According to revPBE, Sc2AlRu3 in P-3m1 has a density of states within about 0.4 eV of the Fermi energy of 0.860 states/eV per atom.